Simulation summary

Within HSE06, Zr2N2S (P-3m1) is found to have a theoretical minimum direct band gap of 2.59 eV, a density ρ of 5.59 g/cm3 and an E_hull (compound itself excluded from the hull) of 13 meV atom⁻¹.
ReAl2 (I4/mmm) was studied in r²SCAN, where its net spin moment equals 0.3 Bohr magnetons per atom.
Within r2SCAN, for the best-conducting or the mean polarisation, SrPtSn (Pnma) (remark: above a zero of ε1 at 2.41 eV that is too damped to count) is found to have a lowest plasmon energy ħω_p (highest-conductivity or averaged polarization) of 12.36 eV.
Within r²SCAN, CrB-type SrSi is found to have a logarithmic average phonon frequency ω_log in r2SCAN of 19.3 meV and a λ × mean-squared phonon energy of 102 meV².
Pd3P2Se6S2 (P-3m1) was studied in r2SCAN+rVV10, where its density ρ equals 4.69 g/cm3, its E_hull (compound itself excluded from the hull) equals 13 meV atom⁻¹ and its cohesive energy per atom equals 3.59 eV atom⁻¹.
ThWN3 (Pm-3m) was studied in r2SCAN, intrinsic part, bands filled at 300 K, where its spin Hall conductivity (r2SCAN) equals -173 ħ/e S/cm and its r2SCAN spin Hall conductivity with spin polarization parallel to the spin current equals 0 ħ/e S/cm.
211 MAX phase Ta2AlC was studied in r²SCAN, where its spin polarization of the current (negative for minority spin) equals 0.0 %, its smallest principal plasma frequency equals 2.49 eV, its intraband plasma frequency maximised over crystal directions equals 5.96 eV, its product of bulk resistivity and electron mean free path equals 14.0 10⁻¹⁶ Ω m², its ρλ along the best axis equals 10.3 10⁻¹⁶ Ω m² and its (ρλ)_max (worst axis) equals 47.6 10⁻¹⁶ Ω m².
Within r2SCAN+rVV10, NaNbTe2 (P63/mmc) is found to have a volume per atom of 25 Å³/atom.
Cs2TeS2 (Imm2) was studied in HSE06, where its theoretical minimum direct band gap equals 1.97 eV.
Ti2GaC MAX phase (P63/mmc) was studied in PBEsol, where its phonon-limited resistivity along the most conductive direction at 300 K equals 10.06 μΩ-cm, its ratio of the resistivity along the least conductive direction to that along the most conductive equals 4.64, its phonon contribution to the electrical resistivity at 77 K (Ziman formula) equals 1.41 μΩ-cm, its temperature coefficient of the phonon-limited resistivity at 300 K equals 0.42 % per K, its Drude relaxation time at 300 K equals 24.6 fs and its plasma frequency (PBEsol) equals 3.82 eV.
AlS (P-3m1) was studied in r2SCAN+rVV10, where its formation enthalpy equals -1.0 eV atom⁻¹.
GaHf2GeTe2 (P-4m2) was studied in r2SCAN+rVV10, where its formation enthalpy equals -0.7 eV atom⁻¹.
Within r2SCAN+rVV10, KNi2Se2 (I4/mmm) is found to have a minimum principal-axis plasma energy ħω_p,min of 1.83 eV, a fraction of incident solar radiation absorbed by a flat surface of 67 %, a −ε1/ε2 at 633 nm of 0.00 and a spectral reflectance at 633 nm of 25 %.
SrMg2Cd (Fm-3m) was studied in PBEsol, where its formation enthalpy equals -0.1 eV atom⁻¹.
Within r2SCAN with spin-orbit coupling, GeSbTe (P-3m1) is found to have a band gap calculated with r2SCAN including spin-orbit coupling of 0.00 eV and a topological gap Δ_topo at the r2SCAN level of 0.00 eV.
Within r2SCAN+rVV10, K5Hg3 (P63/mcm) is found to have a density ρ of 4.07 g/cm3, a cohesive energy per atom of 0.99 eV atom⁻¹ and a density of states at the Fermi energy of 0.521 per eV per atom.